Boltzmann equation in PET-MAD, on a structure that the potential relaxed and DFT didn't predicts that LiYF<sub>4</sub> (space group I4<sub>1</sub>/a) (temperature: 300, grain: 20) has a mean LTC in 20 nm grains at 300 K from Boltzmann transport calculations using a machine-learned force field of 2.82 W m-1 K-1.

r2SCAN+U predicts that WSi<sub>2</sub>O<sub>6</sub> (space group C2/c) (remark: without LO-TO splitting) has a highest Γ-point phonon frequency of 1126 cm-1.